DFT results

1. β-AlGaO3/β-Al1.5Ga0.5O3 on β-Al0.25Ga1.75O3(010): a dielectric-dependent hybrid + spin-orbit coupling electron barrier from the first layer into the second 0.391 eV, calculated first layer's gap 6.19 eV, calculated second layer's gap 6.71 eV
2. GaSe(0001) [P6$_3$/mmc] with a LaH$_2$(110) overlayer: r2SCAN+rVV10 with HSE06 band edges (remark: this method failed a lab check: a barrier's change between two metals on one substrate) electron barrier 0.119 eV, hole barrier 1.67 eV
3. Nb solute in Ni at 600 K: r2SCAN meta-GGA free energy of segregation to grain boundaries -0.614 eV, segregation energy at the deepest site -0.719 eV, volume added per dissolved atom 6.88 Å³
4. Cs$_2$PbCl$_6$(100) with a ScNi$_2$(100) overlayer: r2SCAN+rVV10 (remark: this method failed a lab check: work of separation) work of separation 0.741 J/m²